α-Al2O3, La on the Al site (La_{Al}), net magnetization 1 μB (q = +1), 0 μB (q = 0) / DD-r2SCAN (remark: the carrier changes its orbital on the way; such barriers missed their lab check, and real ones can be far lower) / Marcus barrier for hole capture in charge state 0: 0.00 eV
4H-SiC (P63mc), Si on C's site next to a vacancy of C, on the quasi-cubic site of C and the quasi-cubic site of C, net spin 0 μB at charge +2 and 1 μB at charge +1 / DD-r2SCAN (remark: such barriers missed their lab check, and real ones can be far lower) / Marcus barrier height for electron trapping at the defect with charge +2: 1.26 eV / Eb,p (classical, CC diagram, q = +1 before capture): 0.38 eV / Marcus barrier for hole capture in charge state +1: 0.27 eV